Within RPA+rSE@PBEsol//r2SCAN+rVV10, the Mo(CO)6 adsorption complex on OH-covered amorphous HfO2, with 6.7 OH groups/nm² (coverage 0.84 per nm², intact) (remark: not checked against measurements; one small patch, and a learned potential made the glass) is found to have an adsorption energy (negative if bound) of -0.73 eV.

C6H6 adsorbed on the Mo(321) surface was studied in RPBE//rev-vdW-DF2 (remark: the same calculation in rev-vdW-DF2 missed its lab check), where its adsorption energy (negative if bound) equals -0.96 eV and its formation energy (against CH4(g) and H2(g)) equals 6.04 eV.

Within HSE06-D3//r2SCAN+rVV10, BCl3 adsorbed on amorphous InGaZnO4 with 6.9 OH per nm² (coverage 0.86 per nm², intact) (remark: not checked against measurements; one small patch, and a learned potential made the glass; the surface is metastable, as it has a lower form; a bond of the surface opens) is found to have an adsorption energy (negative if bound) of -2.47 eV.

SiCl3CH3 adsorbed on Si-terminated ZrSi2(021) (axes c < a < b) was studied in rev-vdW-DF2 (remark: this method missed its lab check), where its adsorption energy (negative if bound) equals -0.40 eV and its formation energy (against CH4(g), SiH4(g), HCl(g) and H2(g)) equals -2.78 eV.

Within HSE06-D3//r2SCAN+rVV10, NO adsorbed on Si(100)-(2×1), with one OH and one H on each dimer, and every OH on the same side of the row (coverage 0.85 per nm², intact) (remark: not checked against measurements; at best metastable, as a reacted form is lower in r2SCAN+rVV10) is found to have an adsorption energy (negative if bound) of -0.21 eV.

Within r2SCAN+rVV10, Zr(NEtMe)4 adsorbed on amorphous SiO2 with 4.1 OH per nm² (coverage 0.69 per nm², intact) (remark: this method missed its lab check; one small patch, and a learned potential made the glass; the surface is metastable, as it has a lower form; at best metastable, as a reacted form is lower in r2SCAN+rVV10) is found to have an adsorption energy (negative if bound) of -1.51 eV.

AlMe2Cl adsorbed on Ge(100)-(2×1), with one SH and one H on each dimer, and every SH on the same side of the row (coverage 0.78 per nm², intact) was studied in r2SCAN+rVV10 (remark: not checked against measurements; counts from the monomer, though the vapour can be largely dimers), where its adsorption energy (negative if bound) equals -1.02 eV.

Within RPBE-D3//r2SCAN+rVV10, SiCl2 adsorbed at the hydroxylated (001) surface of anatase TiO2, with a terminal OH density of 4.7 nm⁻² (coverage 0.78 per nm², intact) (remark: not checked against measurements; the gap nearly closes, so it's sensitive to the cell and method; the real surface's reconstruction is left out; a bond of the surface opens) is found to have an adsorption energy (negative if bound) of -2.76 eV.